Crystal; System; Functional; Remark; Result
Al(CH₃CH(CH₂)CH₃)(CH₂CHCH₂)* decomposition to Al(CH₃CH(CH₂)CH₃)* and CH₂CHCH₂* on aluminum-terminated NiAl(100); -; rev-vdW-DF2; -; "Al-C bond length in the transition state (breaking bond) 2.39 Å; magnitude of the imaginary frequency at the transition state in the rigid-slab approximation 122 1/cm; Q_ads^TS (Bader, net) -1.21 e; ZPE difference between transition state and initial state -0.03 eV"
reaction Al(dmap)(CH3)2* → Al(dmap)(CH3)* + CH3* on Al-terminated Ni2Al3(10-11); dmap: 1-dimethylamino-2-propoxide; rev-vdW-DF2; the saddle has no imaginary mode on a rigid slab; "Al-C bond length in the transition state (breaking bond) 2.13 Å; Q_ads^TS (Bader, net) -0.46 e; ZPE difference between transition state and initial state 0.00 eV"
surface reaction Al(C₂H₅)₂* → Al(C₂H₅)* + C₂H₅* on η2 CuAl(001) (Al/Cu termination, b < c < a setting); -; rev-vdW-DF2; -; "Al-C bond length in the transition state (breaking bond) 3.46 Å; magnitude of the imaginary frequency at the transition state in the rigid-slab approximation 40 1/cm; ZPE difference between transition state and initial state -0.02 eV"
the reaction Al(CH3CH(CH2)CH3)2(CH3)* → Al(CH3CH(CH2)CH3)2* + CH3* on Al-terminated D023-ZrAl3(110); -; rev-vdW-DF2; -; "Al-C bond length in the transition state (breaking bond) 2.65 Å; magnitude of the imaginary frequency at the transition state in the rigid-slab approximation 40 1/cm; Q_ads^TS (Bader, net) -1.10 e; ZPE difference between transition state and initial state -0.01 eV"